Calculated properties

Formula  Symmetry  Case  Functional  Remark  Result
the Al vacancy on Al-terminated L12 Al3Lu(110)  -  ideal cut, lowest-energy termination  r²SCAN  not checked against measurements; this ideal face wouldn't be stable in equilibrium  Vineyard hopping prefactor ν, [001] direction 5.1 THz; ν_imag at the saddle point (magnitude), along [001] 1.3 THz
OH-terminated Si(111) (one OH per surface Si atom)  -  band of the Si-O stretch of OH bonded to Si (mixed with the motion of the slab's own bonds; one mode per cell), A_cell = 1.2 nm²  rev-vdW-DF2  not checked against measurements; an idealized termination  IR intensity per cell from the dynamic dipole normal to the surface 300 km/mol
Te_S defect in a free-standing 1T-ZrS2 monolayer  -  -  HSE06  not checked against measurements  formation energy in the 0 charge state from solid Te and α-S 1.10 eV
amorphous InGaZnO4 of low density (5.53 g/cm³)  -  Zn atom (bonded to 4 O at 1.94 to 1.98 Å), defect-free, quenched sample 6  r²SCAN  such values missed their lab check; a learned potential made the glass  electric quadrupole interaction constant C_Q(⁶⁷Zn) -7.6 MHz; quadrupole asymmetry parameter η 0.77
Hf0.5Zr0.5O2:Y (6.25 cat%) in the monoclinic P21/c phase with compensating V_O on 1.56% of sites  -  Hf15Zr15Y2O63 SQS supercell, one configuration, matched to the polar phase's (001) plane at +3% biaxial strain, own lowest-energy orientation  PBEsol  not checked against measurements  average low-frequency dielectric constant at constant strain 19.5; static permittivity normal to the film at fixed strain, with its long axis in the film's plane and its twofold axis in the film's plane 21.2; orientationally averaged ε∞ 5.01; smallest eigenvalue of the static εr tensor at zero strain change 17.0; middle principal static relative permittivity at fixed strain 20.2; largest principal low-frequency dielectric constant, clamped (fixed strain) 21.2
Mo(cyclo-C(CH2CH2)CHCHCHCH)* → Mo* + cyclo-C(CH2CH2)CHCHCHCH* on Mo(110)  -  -  harmonic transition-state theory on RPBE//rev-vdW-DF2  the barrier may be far too high, as the path may not begin at the reactant's lowest pose; DFT didn't follow the whole path  log10(kf/s⁻¹) at 200 °C 5.9; log10(kf/s⁻¹) at 300 °C 7.2; log10(kf/s⁻¹) at 400 °C 8.1; log10 of the reverse reaction rate per site in s⁻¹ at unit coverages and 300 °C 4.7
a vacancy of N at the 180° domain wall on (10-10) in wurtzite GaN  -  the zigzag inversion boundary IDB*, charge +3, one defect per 99 Å² of wall, wall moving held flat  r2SCAN on r2SCAN+rVV10 geometries  not checked against measurements  domain-wall propagation barrier in the absence of the defect, at equal wall area 3.418 eV
InSb  #216  coherent twin interface on the (111) plane, twin related by rotation about the plane normal, not by reflection  LDA on r2SCAN geometries  not checked against measurements  fault energy per unit area 18.2 mJ/m²
decomposition of adsorbed CH3N(C)CH to adsorbed CH3NC and adsorbed CH on the Ni(111) surface  -  -  harmonic transition-state theory on r2SCAN+rVV10//rev-vdW-DF2  the same calculation in rev-vdW-DF2 missed its lab check on barriers  log10(kf/s⁻¹) at 200 °C 8.8; log10(kf/s⁻¹) at 300 °C 9.6; log10(kf/s⁻¹) at 400 °C 10.1; log10 of the reverse reaction rate per site in s⁻¹ at unit coverages and 300 °C 1.4
BN  #216  As_N at the (111) intrinsic stacking fault, charge state 0  PBEsol on r2SCAN geometries  not checked against measurements  E_seg at the site nearest the fault plane, negative for binding -0.242 eV
S substituting for Al at the Σ3 (111)[1-10] symmetric tilt grain boundary in CsCl-type IrAl  -  substituting on the most compressed Al site, one solute atom per 0.62 nm²  r²SCAN  not checked against measurements  energy change on moving the solute from a substitutional site in bulk IrAl to the segregation site -2.15 eV
shorted MIM structure with nickel-terminated NiAl(001) plates and a (001)-oriented P4mm PbTiO3 insulator  -  monodomain ferroelectric of 17 cation planes with PbO terminations, CsCl-type NiAl epitaxially strained to it, atomically sharp interfaces, planes counted from the interface with negative bound polarization charge  r2SCAN+rVV10  not checked against measurements  mean net Bader charge on the cations of cation layer 1 1.36 e; mean net Bader charge on the cations of cation layer 2 2.30 e; mean net Bader charge on the cations of cation layer 3 1.43 e; mean net Bader charge on the cations of cation layer 4 2.29 e; mean net Bader charge on the cations of cation layer 5 1.43 e; mean net Bader charge on the cations of cation layer 6 2.29 e
Sn6Ru3Ba  #63  relaxed using the r2SCAN functional, c the shortest axis and b the longest  r2SCAN with spin–orbit coupling  -  ρ₀λ product along a (constant mean free path approximation) 39.0 ×10⁻¹⁶ Ω m²; product of bulk resistivity and electron mean free path for current along b, with constant mean free path 384 ×10⁻¹⁶ Ω m²; ρ₀λ product along c (constant mean free path approximation) 19.4 ×10⁻¹⁶ Ω m²; ρλ product (constant mean free path, from the direction-averaged conductivity) 37.6 ×10⁻¹⁶ Ω m²
F_i at the Σ5(310)[001] STGB in L1_2 Al3Sc  -  segregant areal density 0.95 nm^-2  PBEsol  not checked against measurements  most-stable-site segregation energy, bulk Al3Sc same-site reference, negative when bound -1.29 eV
O vacancy near the HfO2/SiO2/Si0.75Ge0.25(001) interface (Si0.75Ge0.25 strained to Si)  -  0.7 Å into the amorphous SiO2 from interface 1, the upper (001) face of Si0.75Ge0.25 against SiO2, total charge +1, reaction: among the atoms of Si-H-Si, a step that breaks Si-H and forms Si-Si and O-H  r²SCAN  one path at one site in one model; a more direct path may be much lower; the products have a lower arrangement; not checked against measurements  backward barrier 1.30 eV
CdBa  #221  geometry optimized at the r²SCAN level  HSE06 + Boltzmann transport with a constant relaxation time  the same calculation in r2SCAN missed its lab check on Hall coefficients for a constant mean free path  ordinary Hall effect (OHE) coefficient at 295 K (weak field, negative for electrons) 0.372 ×10⁻¹⁰ m³/C
amorphous InGaZnO_x (In/Ga/Zn molar ratio 10/1/1)  -  O atom (bonded to 3 In and 1 Zn; 3.89 Å from the defect) at interstitial H (charge +1; as a hydroxyl; nearest metals Zn at 2.2 Å, In at 2.5 Å, In at 2.6 Å, In at 2.7 Å and In at 2.9 Å)  LAK on r2SCAN geometries  such values missed their lab check; a learned potential made the glass  nuclear quadrupole coupling constant C_Q of ¹⁷O 2.78 MHz
amorphous Si44N62H26 (a model of SiN:H at 20 at.% H concentration)  -  reaction Si-H + NH3 → Si-NH2 + H2 of one molecule with one Si-H bond, at one 1.48 Å bond picked as typical, with the attacked Si bonded to H at 1.48, N at 1.71, N at 1.75 and N at 1.75 Å, and the leaving H to 1 Si, at the transition state  r2SCAN+rVV10  the glass is a bond-switching model; the highest of 2 saddles  q_Bader(attacked Si) 3.05 e; atoms-in-molecules (AIM) net charge of the leaving hydrogen -0.44 e; q_Bader(N of the molecule) -1.57 e; transferred-H Bader charge 0.49 e
H-covered 4H-SiC(0001) with bilayer steps, apart from the reacting sites  -  reaction SiF4(g) → SiF3* + F* (dissociative adsorption) at two neighbouring atoms of a step's edge (bare C and bare C), lateral cell area of 2.62 nm²  HSE06-D3(BJ)//r2SCAN+rVV10  not checked against measurements  precursor-state adsorption energy before reaction (negative = bound) -0.27 eV; energy of reaction, from isolated reactants to product -1.06 eV
aqueous cleavage of the Si-O bond of Si(OH)-O at a bridgehead of the cage Si(OSiH2O)3SiH (a cluster model of SiO2) by F⁻  -  explicit solvation by 3 further H2O, 1 mol dm⁻³ etchant, by an associative mechanism  B3LYP-D4/C-PCM  this method missed its lab check  G(top) − G(bottom) at 25 °C for the two points that set the ωB97M-V barrier 66.7 kJ/mol
the gas-phase dissociative ionization e⁻ + IrCp(CO)(NMe3) → IrCp(CO)⁺ + NMe3 + 2 e⁻  -  -  PBE0-D3(BJ)//ωB97X-D3(BJ)  not checked against measurements  Eth (thermochemical, 0 K) 8.60 eV
pristine rutile TiO2(110)  -  etch step CF3I(g) → CF3 (on 1 O and 1 Ti) + I (on 1 Ti) (CF3I breaking its C-I bond), A = 1.15 nm² per surface cell  transition-state theory on RPBE//r2SCAN+rVV10  not checked against measurements; sensitive to the slab's thickness  log10 of the gas-surface reaction rate per open site in s⁻¹ at 1 Torr and 25 °C, gas phase as the initial state -39.4; log10 of the gas-surface reaction rate per open site in s⁻¹ at 1 Torr and 250 °C, gas phase as the initial state -21.9; log10 of the gas-surface reaction rate per open site in s⁻¹ at 1 Torr and 600 °C, gas phase as the initial state -12.3
the aqueous cleavage of the Si-O bond of Si(OSiH3)(OH)2-OH (a cluster model of SiO2) by HF2⁻  -  3 further explicit waters, etchant at 1 mol/L, associative path  PBE0-D3(BJ)/SMD//B3LYP-D4  this method missed its lab check; the change with temperature is unreliable  log₁₀(k_TST/s⁻¹) per bond (80 °C, [etchant] = 1 M) 3.9
2×2 In adatom structure of clean InN(0001)  -  reaction H2O(g) → OH* + H* (dissociative adsorption; OH goes to the In rest atom and H to the In adatom) at an adatom and the nearest rest atom (bare In and bare In), lateral cell area of 1.30 nm²  r2SCAN+rVV10  this method missed its lab check on barriers  Ea from the adsorbed state 0.94 eV; saddle-point energy relative to the separated reactants -0.12 eV; reverse activation barrier Ea(rev) 1.60 eV